Simulation summary

Within the study of a defect (r2SCAN+rVV10, against HSE06's band edges), interstitial F in trigonal Te (space group P3121) is found to have a defect's formation energy in mid-gap, under the growth that favours it of 1.10 eV and an interstitial's formation energy in mid-gap, from its element of -1.73 eV. Within the study of a defect (r2SCAN, against HSE06's band edges), Ga replacing Sn (Ga<sub>Sn</sub>) in ordered CdSn<sub>0.5</sub>Si<sub>0.5</sub>P<sub>2</sub> (space group I-4) is found to have a defect's formation energy in mid-gap, under the growth that favours it of 0.17 eV. Vanadium replacing Si in SiSe<sub>2</sub> (space group Ibam) was studied in the study of a defect (r2SCAN+rVV10, against HSE06's band edges), where its defect's formation energy in mid-gap, under the growth that favours it equals 0.77 eV. The Co interstitial (Co<sub>i</sub>) in BeCN<sub>2</sub> (space group I-4m2) was studied in the study of a defect (r2SCAN, against HSE06's band edges), where its defect's formation energy in mid-gap, under the growth that favours it equals 3.59 eV and its interstitial's formation energy in mid-gap, from its element equals 3.59 eV.